DFT results

* Al3CuRh4 (R-3m): optB88-vdW (remark: doubtful: it includes the strain energy of another functional's geometry) formation energy from the elements -0.83 eV per atom